Computed values

| Formula | Symmetry | System | Functional | Remark | Result |
|---|---|---|---|---|---|
| ordered W<sub>0.5</sub>Mo<sub>0.5</sub>S<sub>2</sub> | - | isolated sheet, +1% biaxial strain in its plane | GFN1-xTB (tight binding) | - | computed lowest direct bandgap 1.619 eV |
| AuP2SbSe6 | C2 | on the lattice of AgP2SbSe6 | PBE+D3(BJ) | - | hole effective mass (harmonic mean over directions) 0.521 m0 |
| TaNbRu2 | P4/mmm | +1.5% biaxial strain in the (001) plane | GGA-PBEsol | doubtful | strain energy 6.352 meV/atom |
| ordered MgSn<sub>0.5</sub>Ge<sub>0.5</sub>O<sub>3</sub> | R3 | at 2 GPa | PBE0@PBE | - | computed bandgap energy 5.77 eV |